Within transition-state theory on rev-vdW-DF2//r²SCAN+rVV10 (no better than guessing on published processes), the initial uptake of HfCl4 with no inhibitor on bare Cu(111) vs. a-Al₂O₃ (7.2 OH/nm²) (gas-phase precursor at a pressure of 10 Pa) (remark: this method missed its lab check on sticking probabilities; first steps on ideal surfaces, not a film's selectivity; one patch of a glass that a learned potential made; the limits are for a further step that takes 1 s or no time; the slab has a lower form; this approach missed its lab check on selectivity; uptake on Al2O3 may be too high) is found to have a lower limit of log_10[R_uptake(Cu(111))/R_uptake(Al₂O₃)] at 150 °C of -8.8, a lower limit of log_10[R_uptake(Cu(111))/R_uptake(Al₂O₃)] at 250 °C of -10.2, a lower limit of log_10[R_uptake(Cu(111))/R_uptake(Al₂O₃)] at 350 °C of -11.1, an upper end of the range of log10(rate on Cu(111) / rate on Al₂O₃) for uptake at 150 °C of 0.0, an upper end of the range of log10(rate on Cu(111) / rate on Al₂O₃) for uptake at 250 °C of 0.0 and an upper end of the range of log10(rate on Cu(111) / rate on Al₂O₃) for uptake at 350 °C of -0.1.